Calculated properties

formula	space group	case	functional	remark	ΔE_f [eV/atom]	observed
ordered Mg₂Sn₀.₅Si₀.₅O₄	P3m1, #156	-	r2SCAN meta-GGA	-	-2.69	-
TlAlO2	Ima2	-	RPA@r2SCAN	-	-2.37	-
Sb₁₀Te₃	R3̄m, #166	-	DFT-LDA	doubtful: it includes the strain energy of another functional's geometry	-0.04	-
LaYScAlO₆	R3, #146	-	DFT (PBEsol)	-	-3.51	-
Ni₃AgInBi	P6̄m2, #187	-	DFT-LDA	-	0.26	-
La2BiTe	Cmme	-	r2SCAN meta-GGA	-	-1.60	-
Zr2V3Cr	R-3m	-	OFR2	doubtful: it includes the strain energy of another functional's geometry	0.02	-
Fe₆Co	R3̄m, #166	-	BEEF-vdW	doubtful: it includes the strain energy of another functional's geometry	-0.01	-
BeLi₂F₄	I4̄2m, #121	-	r2SCAN+D3(BJ)	doubtful: it includes the strain energy of another functional's geometry	-3.19	BeLi2F4 (R-3): formation enthalpy -543.4 kcal/mol (298 K)
Na₂AgAuTe₂	P6̄m2, #187	-	SCAN	doubtful: it includes the strain energy of another functional's geometry	-0.62	-
Y₂NiZn	P4/mmm, #123	-	SevenNet-l3i5 (machine-learned potential)	-	-0.39	-
Ru2Rh2Co	R3m	-	DFT (PBEsol)	-	0.09	-
BaMn₂F₆	P3̄1m, #162	-	DFT (PBEsol)	-	-2.81	-
ordered ZnS₀.₅Se₀.₅	Cm, #8	-	MACE-MPA-0 (machine-learned potential)	-	-0.76	-
FeCu₂Al₄	R3m, #160	R3m order with 75% unlike pairs	r2SCAN meta-GGA	-	-0.19	-
ZrRhAu	I4mm	-	revTPSS	doubtful: it includes the strain energy of another functional's geometry	-0.65	-
ordered Hg₀.₂₅Zn₀.₇₅Se₀.₅Te₀.₅	R3m, #160	-	MACE-MPA-0 (machine-learned potential)	-	-0.46	-
Ta₂W₃Ti₂	R3̄m, #166	-	r2SCAN+SOC	-	0.02	-
Zr₃PtNiAgAl₃	P6̄2m, #189	-	r2SCAN meta-GGA	-	-0.71	-
Cs₂SnIClBr₂	Pm, #6	-	r2SCAN+rVV10	-	-1.57	-
ordered Zr₀.₇₅Ti₀.₂₅Pd₃	P3̄m1, #164	-	r2SCAN+D3(BJ)-ATM	-	-0.81	-
Ta₄IrZn₃	Pmmm, #47	-	HSE06 hybrid DFT	-	-0.18	-
Pd₂PtCd₂O₈	C2/m, #12	-	vdW-DF	doubtful: it includes the strain energy of another functional's geometry	-0.79	-
BiSeBr	P6₃mc, #186	-	PBEsol+D3	-	-0.72	-